Calculated properties

LaRe<sub>2</sub>Si<sub>2</sub> [Imma], r2SCAN-relaxed structure, a < b < c by DFT-r2SCAN -> Fermi velocity averaged over the Fermi surface 4.14 ×10⁵ m/s
wurtzite GaN co-doped with Ca (8.33% of cation sites) and Ta (4.17% of cation sites), zero external stress, random alloy modelled by one Ga<sub>42</sub>Ca<sub>4</sub>Ta<sub>2</sub>N<sub>48</sub> SQS by r2SCAN+rVV10 -> mean in-plane Born effective charge of N (plane normal to c) -2.67 e, mean Z*<sub>∥</sub>(N), parallel to c -2.81 e
amorphous In-Ga-Zn oxide (In:Ga:Zn = 1:2:1), O atom (neighbours Ga at 1.83 Å (which has 4 O), Ga at 2.02 Å (5 O), In at 2.29 Å (5 O), In at 2.49 Å (5 O); 2.78 Å from the defect) at an O vacancy holding two H (charge 0; as two H on metals; the missing O was bonded to 3 In; nearest metals In at 2.1 Å, In at 2.1 Å, In at 2.1 Å, Ga at 3.2 Å and Zn at 3.7 Å) by r2SCAN ΔSCF (remark: not checked against measurements; a learned potential made the glass) -> O 1s binding energy relative to the average for oxygen in the defect-free film -0.03 eV
P42/nmc tetragonal Hf<sub>0.5</sub>Zr<sub>0.5</sub>O<sub>2</sub>:(V,N), V on 6.25% of cation sites, N on 3.12% of anion sites, zero external stress, random alloy modelled by one Hf<sub>15</sub>Zr<sub>15</sub>V<sub>2</sub>O<sub>62</sub>N<sub>2</sub> SQS by r2SCAN+rVV10 (remark: not checked against measurements; the cell is held, and may deform if free) -> tr(ε<sub>∞</sub>)/3 5.13